DFT results

[r2SCAN + spin-orbit coupling] Sr2BiInO6 [P21/c]: undoped carriers of each sign (900 K) = 1.8e+16 per cm³
[r2SCAN + spin-orbit coupling] tetragonal Zn2GeSiAs4 [#82] (remark: The undoped crystal's own electrons and holes change the coefficient by 10 μV/K or more up to 10¹⁸ per cm³ at 900 K, and the second set's often at heavier doping and lower temperature too. Those values hang on the gap, and on giving electrons and holes the same relaxation time. r2SCAN usually makes a gap too narrow. HSE06 gives these bands a gap of 1.34 eV): undoped carriers of each sign (600 K) = 2.8e+15 per cm³, undoped carriers of each sign (900 K) = 1.4e+17 per cm³
[r2SCAN + spin-orbit coupling] vacancy-ordered double perovskite Rb2PdBr6 (remark: The undoped crystal's own electrons and holes change the coefficient by 10 μV/K or more up to 10¹⁹ per cm³ at 600 K and up to 10²⁰ at 900 K, and the second set's often at heavier doping and lower temperature too. Those values, of which some even have their sign reversed, hang on the gap, and on giving electrons and holes the same relaxation time. r2SCAN usually makes a gap too narrow. HSE06 gives these bands a gap of 1.22 eV): undoped carriers of each sign (300 K) = 1.9e+15 per cm³, undoped carriers of each sign (600 K) = 1e+18 per cm³, undoped carriers of each sign (900 K) = 1.1e+19 per cm³
[r2SCAN + spin-orbit coupling] trigonal GeAsTe3 [#162] (remark: The undoped crystal's own electrons and holes change the coefficient by 10 μV/K or more up to 10¹⁹ per cm³ at 600 K and up to 10²⁰ at 900 K, and the second set's often at heavier doping and lower temperature too. Those values, of which some even have their sign reversed, hang on the gap, and on giving electrons and holes the same relaxation time. r2SCAN usually makes a gap too narrow. HSE06 gives these bands a gap of 0.53 eV): undoped carriers of each sign (300 K) = 1e+16 per cm³, undoped carriers of each sign (600 K) = 1.1e+18 per cm³, undoped carriers of each sign (900 K) = 8e+18 per cm³
[r2SCAN + spin-orbit coupling] rhombohedral Sb8Te9 [#166] (remark: The undoped crystal's own electrons and holes change the coefficient by 10 μV/K or more up to 10¹⁹ per cm³ at 300 K, up to 10²⁰ at 600 K and up to 10²⁰ at 900 K, and the second set's often at heavier doping and lower temperature too. Those values, of which some even have their sign reversed, hang on the overlap, and on giving electrons and holes the same relaxation time. r2SCAN can close a real gap. HSE06 gives these bands no gap): undoped carriers of each sign (300 K) = 1.3e+19 per cm³, undoped carriers of each sign (600 K) = 3.2e+19 per cm³, undoped carriers of each sign (900 K) = 6.2e+19 per cm³
[r2SCAN + spin-orbit coupling] tetragonal AgIn2PSe2 [#119] (remark: The undoped crystal's own electrons and holes change the coefficient by 10 μV/K or more up to 10¹⁹ per cm³ at 600 K and up to 10¹⁹ at 900 K, and the second set's often at heavier doping and lower temperature too. Those values, of which some even have their sign reversed, hang on the gap, and on giving electrons and holes the same relaxation time. r2SCAN usually makes a gap too narrow. HSE06 gives these bands a gap of 0.81 eV): undoped carriers of each sign (300 K) = 4.7e+15 per cm³, undoped carriers of each sign (600 K) = 4.6e+17 per cm³, undoped carriers of each sign (900 K) = 3e+18 per cm³
[HSE06 + spin-orbit coupling] trigonal bismuth tin selenide (Bi2Sn2Se5) [#164]: undoped carriers of each sign (300 K) = 5.4e+17 per cm³, undoped carriers of each sign (600 K) = 9e+18 per cm³, undoped carriers of each sign (900 K) = 3.3e+19 per cm³
[HSE06 + spin-orbit coupling] Ca5Al2Sb6 [Pbam]: undoped carriers of each sign (300 K) = 5.9e+14 per cm³, undoped carriers of each sign (600 K) = 3.7e+17 per cm³, undoped carriers of each sign (900 K) = 4.1e+18 per cm³
[r2SCAN + spin-orbit coupling] Ag2HgSiSe2S2 [Fmm2] (remark: The undoped crystal's own electrons and holes change the coefficient by 10 μV/K or more up to 10¹⁸ per cm³ at 600 K and up to 10¹⁹ at 900 K, and the second set's often at heavier doping and lower temperature too. Those values, of which some even have their sign reversed, hang on the gap, and on giving electrons and holes the same relaxation time. r2SCAN usually makes a gap too narrow. HSE06 gives these bands a gap of 1.08 eV): undoped carriers of each sign (300 K) = 1.3e+15 per cm³, undoped carriers of each sign (600 K) = 3.1e+17 per cm³, undoped carriers of each sign (900 K) = 2.7e+18 per cm³
[HSE06 + spin-orbit coupling] trigonal magnesium gallium selenide (Mg2Ga2Se5) [#164]: undoped carriers of each sign (900 K) = 1.4e+16 per cm³
[r2SCAN + spin-orbit coupling] sulvanite Cu3NbS4 [P-43m]: undoped carriers of each sign (900 K) = 5.2e+15 per cm³
[HSE06 + spin-orbit coupling] tetragonal Cu2BeSiSe4 [#121]: undoped carriers of each sign (900 K) = 2.8e+15 per cm³
[r2SCAN + spin-orbit coupling] CuAu-I ordered In0.5Ga0.5As [#115] (remark: The undoped crystal's own electrons and holes change the coefficient by 10 μV/K or more up to 10¹⁸ per cm³ at 600 K and up to 10¹⁹ at 900 K, and the second set's often at heavier doping and lower temperature too. Those values, of which some even have their sign reversed, hang on the gap, and on giving electrons and holes the same relaxation time. r2SCAN usually makes a gap too narrow. HSE06 gives these bands a gap of 0.59 eV): undoped carriers of each sign (300 K) = 3.9e+15 per cm³, undoped carriers of each sign (600 K) = 2.2e+17 per cm³, undoped carriers of each sign (900 K) = 1.2e+18 per cm³
[HSE06 + spin-orbit coupling] monoclinic Ca2ZnAsN [#11]: undoped carriers of each sign (900 K) = 1.6e+16 per cm³
[r2SCAN + spin-orbit coupling] monoclinic silver zinc indium telluride (AgZnInTe3) [#8] (remark: The undoped crystal's own electrons and holes change the coefficient by 10 μV/K or more up to 10¹⁸ per cm³ at 600 K and up to 10¹⁹ at 900 K, and the second set's often at heavier doping and lower temperature too. Those values hang on the gap, and on giving electrons and holes the same relaxation time. r2SCAN usually makes a gap too narrow. HSE06 gives these bands a gap of 0.87 eV): undoped carriers of each sign (300 K) = 1.9e+14 per cm³, undoped carriers of each sign (600 K) = 7.8e+16 per cm³, undoped carriers of each sign (900 K) = 8.7e+17 per cm³
[r2SCAN + spin-orbit coupling] tetragonal silver magnesium tin selenide (Ag2MgSnSe4) [#82] (remark: The undoped crystal's own electrons and holes change the coefficient by 10 μV/K or more up to 10¹⁹ per cm³ at 900 K, and the second set's often at heavier doping and lower temperature too. Those values hang on the gap, and on giving electrons and holes the same relaxation time. r2SCAN usually makes a gap too narrow. HSE06 gives these bands a gap of 1.27 eV): undoped carriers of each sign (600 K) = 1.4e+16 per cm³, undoped carriers of each sign (900 K) = 3.8e+17 per cm³
[HSE06 + spin-orbit coupling] cubic ytterbium magnesium iron hydride (Yb4Mg4Fe3H22) [#215]: undoped carriers of each sign (900 K) = 6.8e+17 per cm³
[HSE06 + spin-orbit coupling] monoclinic calcium nickel carbide (Ca4Ni3C5) [#12]: undoped carriers of each sign (300 K) = 5.1e+20 per cm³, undoped carriers of each sign (600 K) = 5.6e+20 per cm³, undoped carriers of each sign (900 K) = 6.2e+20 per cm³
[r2SCAN + spin-orbit coupling] hexagonal YbMgSn intermetallic [#189] (remark: The undoped crystal's own electrons and holes change the coefficient by 10 μV/K or more up to 10²¹ per cm³ at 300 K, up to 10²¹ at 600 K and up to 10²¹ at 900 K, and the second set's often at heavier doping and lower temperature too. Those values, of which some even have their sign reversed, hang on the overlap, and on giving electrons and holes the same relaxation time. r2SCAN can close a real gap; The holes are so heavy that they may hop rather than move in bands, which the calculation assumes): undoped carriers of each sign (300 K) = 3.3e+20 per cm³, undoped carriers of each sign (600 K) = 1.2e+21 per cm³, undoped carriers of each sign (900 K) = 2.4e+21 per cm³
[HSE06 + spin-orbit coupling] trigonal WMo2Te2Se4 [#156]: undoped carriers of each sign (600 K) = 7.3e+16 per cm³, undoped carriers of each sign (900 K) = 1.5e+18 per cm³
[r2SCAN + spin-orbit coupling] rhombohedral CuGePS [#160] (remark: The undoped crystal's own electrons and holes change the coefficient by 10 μV/K or more up to 10¹⁹ per cm³ at 300 K, up to 10²⁰ at 600 K and up to 10²⁰ at 900 K, and the second set's often at heavier doping and lower temperature too. Those values, of which some even have their sign reversed, hang on the gap, and on giving electrons and holes the same relaxation time. r2SCAN usually makes a gap too narrow. HSE06 gives these bands a gap of 0.63 eV): undoped carriers of each sign (300 K) = 9.7e+18 per cm³, undoped carriers of each sign (600 K) = 4.2e+19 per cm³, undoped carriers of each sign (900 K) = 9.5e+19 per cm³
[HSE06 + spin-orbit coupling] MgCd3Te4 [P-43m]: undoped carriers of each sign (900 K) = 5.1e+14 per cm³
[HSE06 + spin-orbit coupling] monoclinic RhSbAs [#14]: undoped carriers of each sign (300 K) = 2.6e+14 per cm³, undoped carriers of each sign (600 K) = 3e+17 per cm³, undoped carriers of each sign (900 K) = 4.7e+18 per cm³
[r2SCAN + spin-orbit coupling] MgCdO2 [Cm]: undoped carriers of each sign (900 K) = 1.4e+16 per cm³